DFT results

Task: estimate the r2SCAN meta-GGA result for Zn$_6$Fe$_6$Y (No. 71).
Answer: mean Bader basin volume (Y) 14.9 Å³, mean Bader basin volume (Fe) 13.6 Å³ and mean Bader basin volume (Zn) 14.8 Å³